Q: What does r2SCAN+rVV10 give for a vacuum-separated HfO2 (010) slab containing 6 cation planes and constructed from the antipolar orthorhombic structure (space group Pbca) (indexed with a = 10.0 Å, b = 5.2 Å, c = 5.0 Å, 2 × (O → NH) per 50 Å² on each surface) (remark: not checked against measurements)?
A: The average bond length of 3-fold coordinated surface O is 2.08 Å, the average net atomic charge (Bader) of surface oxygen with 3 cation neighbors is -1.32 e, the average bond length of 4-fold coordinated surface O is 2.25 Å and the average net atomic charge (Bader) of surface oxygen with 4 cation neighbors is -1.37 e.

Task: estimate the r2SCAN+rVV10 result for a free-standing Hf0.5Zr0.5O2 slab (parent phase: polar orthorhombic Pca21, orientation: (101), cation layers: 8) (c is the polar axis, cation planes alternate between Hf and Zr, top and bottom surfaces each carry 3 excess O as peroxide per cell (37 Å²)) (remark: not checked against measurements).
Answer: avg. O bond length (O CN = 3, negative polar face) 2.07 Å, Bader charge averaged over O atoms bound to 3 cations on the face with negative polarization charge -1.28 e, mean bond length of peroxide O bound to 1 cation (at the polarization's negative face) 2.01 Å, mean Bader charge of peroxide O bound to 1 cation (at the polarization's negative face) -0.56 e, mean bond length of peroxide O bound to 2 cations (at the polarization's negative face) 2.20 Å and mean Bader charge of peroxide O bound to 2 cations (at the polarization's negative face) -0.65 e